Computed values

Compound & Symmetry & System & Method & Remark & Result \\
\hline
monoclinic HCrO$_2$ & Cc & neutral missing O atom (site 1 of 2), calculated in a cell of 32 atoms & PBEsol & doubtful: it relaxed to a cell whose proportions differ from the given one's by over 8% & net spin moment of the cell 0.000 μB; largest spin moment on one atom 2.392 μB \\
trigonal Mn$_3$LiS$_4$F$_2$ & P-3m1 & Ge at the Mn position (next to 3 F and 3 S), 1-in-9 replacement & HISS & - & net spin moment of the cell 31 μB; largest spin moment on one atom 4.365 μB \\
Bi3Te2S & P-3m1 & Ta substituting for Bi (next to 3 Bi), 1 in 18 & B3LYP & doubtful: a missing or small moment may come from starting with too little spin, or none & net spin moment of the cell 0.000 μB; largest spin moment on one atom 0.000 μB \\
cubic GaLiK$_2$F$_6$ & Fm-3m & Zn at the Ga position, 1-in-4 replacement & PBEsol+D3(BJ) & - & net spin moment of the cell 1 μB; largest spin moment on one atom 0.238 μB \\
CuC$_4$N$_2$H$_4$Cl$_2$ & - & Cd at the Cu position in a sheet, 1-in-4 replacement & r2SCAN & doubtful: two programs disagree under PBEsol & net spin moment of the cell 3 μB; largest spin moment on one atom 0.622 μB \\
In$_2$Zn$_2$S$_5$ & - & neutral missing Zn atom (site 2 of 2) in a sheet, calculated in a cell of 36 atoms & AM05 & doubtful: the moment doesn't fit the electron count, so bands are partly filled on this k-mesh & net spin moment of the cell 1.378 μB; largest spin moment on one atom 0.528 μB \\
Mo$_2$SSe$_2$Te & - & P at the Se position (site 2 of 2) in a sheet, 1-in-12 replacement & r²SCAN+D3(BJ)-ATM & - & net spin moment of the cell 1 μB; largest spin moment on one atom 0.229 μB \\
trigonal Cu$_2$Ni & P-3m1 & neutral missing Ni atom, calculated in a cell of 27 atoms & HSE06 & doubtful & net spin moment of the cell 5.709 μB \\
cubic TiSrO$_3$ & - & Zr at the Sr position, 25% Zr substitution & revTPSS & doubtful: the cells may differ in a second way, such as a distortion that only some of them made, so their differences needn't come from the stated change & net spin moment of the cell 0.024 μB; largest spin moment on one atom 0.009 μB \\
rhombohedral LuNa$_3$Cl$_6$ & R3 & neutral missing Cl atom (site 1 of 2), calculated in a cell of 30 atoms & r²SCAN+D4 & - & net spin moment of the cell 1 μB; largest spin moment on one atom 0.121 μB \\
cubic CoTi & Pm-3m & Pd at the Co position, 1-in-16 replacement & r2SCAN & doubtful & net spin moment of the cell 14.12 μB \\
hexagonal Co$_6$Ir & P-6m2 & Fe at the Ir position, 16.7% Fe substitution & r2SCAN & doubtful: differences from other cells or methods may come from unequal k-meshes, smearings or other settings & net spin moment of the cell 69.58 μB \\
trigonal VZrI$_6$ & P-31m & Te at the I position, 1-in-18 replacement & r2SCAN & not the ground state & net spin moment of the cell 8 μB; largest spin moment on one atom 2.641 μB \\
zincblende CdS & F-43m & W at the Cd position, 1-in-16 replacement & PBEsol & doubtful: the moment doesn't fit the electron count, so bands are partly filled on this k-mesh & net spin moment of the cell 0.962 μB; largest spin moment on one atom 0.514 μB \\
triclinic AlAg$_2$AsS$_4$ & P1 & Ge at the As position, 1-in-4 replacement & TASK & - & net spin moment of the cell 0.994 μB; largest spin moment on one atom 0.225 μB \\
rhombohedral MgBa$_2$B$_2$O$_6$ & R-3m & Cl at the O position, 1-in-24 replacement & r²SCAN+D3(BJ) & - & net spin moment of the cell 1 μB; largest spin moment on one atom 0.151 μB \\
monoclinic ZnCuF$_5$ & C2/c & Cl at the F position (site 1 of 3), 1-in-20 replacement & vdW-DF2 & not the ground state; doubtful: the moment doesn't fit the electron count, so bands are partly filled on this k-mesh & net spin moment of the cell 5.575 μB; largest spin moment on one atom 0.977 μB \\
Ga4Al4As7Sb & Cm & Ge substituting for Al (site 4 of 4), 1 in 8 & r2SCAN & doubtful & net spin moment of the cell 0.111 μB; largest spin moment on one atom 0.018 μB \\
orthorhombic GaIn$_7$P$_2$As$_6$ & Pmm2 & neutral missing As atom (site 3 of 4), calculated in a cell of 32 atoms & SOGGA & doubtful & net spin moment of the cell 0.481 μB; largest spin moment on one atom 0.057 μB \\
InAl5P2As4 & P3m1 & neutral P vacancy (site 2 of 2), 48-atom cell & RS-DDH & doubtful & net spin moment of the cell 0.500 μB; largest spin moment on one atom 0.038 μB \\
trigonal ZnMg$_3$Si$_2$O$_8$ & P-3m1 & Ga at the Si position, 1-in-6 replacement & PBEsol & - & net spin moment of the cell 0.997 μB; largest spin moment on one atom 0.097 μB \\
Pb2FeTaO6 & Amm2 & neutral O vacancy (next to 2 Ta), 30-atom cell & vdW-DF & not the ground state; doubtful: the moment doesn't fit the electron count, so bands are partly filled on this k-mesh & net spin moment of the cell 12.39 μB; largest spin moment on one atom 3.729 μB \\
tetragonal Rh$_5$MnSe$_8$ & I-4m2 & neutral missing Rh atom (6-fold site), calculated in a cell of 28 atoms & HSE06 & doubtful & net spin moment of the cell 7 μB; largest spin moment on one atom 4.191 μB \\
Li2Sb & P-62c & Ga substituting for Sb (11-fold site), 1 in 12 & r²SCANh & doubtful: the moment doesn't fit the electron count, so bands are partly filled on this k-mesh & net spin moment of the cell 1.5 μB; largest spin moment on one atom 0.379 μB \\